First-principles data

cubic Laves phase LaAl2 (space group Fd-3m), Sn substituting for Al, 1 in 32 by PBEsol => substitution energy -0.26 eV
cubic indium germanate, point defect Rh_In, 1/8 substitution by PET-OMat-S+D3(BJ) (machine-learned potential) => substitution energy 4.09 eV
Hf₅TiC₆ (space group P4/mmm, tetragonal), point defect Zr_Hf (site 3 of 3), 1/20 substitution by r2SCAN+SOC (remark: doubtful: it includes the strain energy of another functional's geometry) => substitution energy 0.23 eV
vanadium (space group Im3̄m, cubic), point defect Mg_V, 1/32 substitution by r²SCAN => substitution energy 1.43 eV
Y3Zn2Ga4 (space group C2/m), Zr substituting for Y (site 2 of 2), 1 in 9 by LDA (remark: doubtful: it includes the strain energy of another functional's geometry) => substitution energy 0.29 eV
A15 niobium-tin (space group Pm3̄n, cubic), point defect Cr_Nb, 1/24 substitution by MS-B86bl (remark: doubtful: it includes the strain energy of another functional's geometry) => substitution energy 0.77 eV
Bi2CuO4 (space group P4/ncc), Si substituting for Cu, 1 in 4 by SevenNet-l3i5 (machine-learned potential) (remark: not the ground state) => substitution energy -3.17 eV
AlSiP (space group P3m1, trigonal), point defect Hg_Al (next to 3 P and 1 Si), 1/18 substitution by HSE06 => substitution energy 2.54 eV
fluorite-type AuIn₂, point defect Ti_Au, 1/8 substitution by PBEsol => substitution energy 1.67 eV
BaPdRhGe2 (space group I-4m2), Ag substituting for Pd, 1 in 5 by r²SCAN => substitution energy 1.51 eV
α-titanium (space group P6₃/mmc, hexagonal), point defect Ni_Ti, 1/36 substitution by HSE06 => substitution energy 0.35 eV
1T-niobium ditelluride, point defect Zr_Nb, 1/9 substitution by LDA (remark: doubtful: it includes the strain energy of another functional's geometry) => substitution energy -1.30 eV
δ-Al3Ni2 (space group P-3m1), Ru substituting for Ni, 1 in 12 by PET-OMat-S (machine-learned potential) => substitution energy 0.55 eV
K2BaTa3O9 (space group P-3m1), Nb substituting for Ta (site 2 of 2), 1 in 6 by LDA (remark: doubtful: it includes the strain energy of another functional's geometry) => substitution energy 0.86 eV
Zr₄GaSb (space group P4/mcc, tetragonal), point defect Zn_Ga, 1/4 substitution by r2SCAN+SOC (remark: doubtful: it includes the strain energy of another functional's geometry) => substitution energy 1.13 eV
ScInS₂ (space group P6₃/mmc, hexagonal), point defect Te_S, 1/16 substitution by HSE06 (remark: doubtful: the cells may differ in a second way, such as a distortion that only some of them made, so their differences needn't come from the stated change) => substitution energy 1.01 eV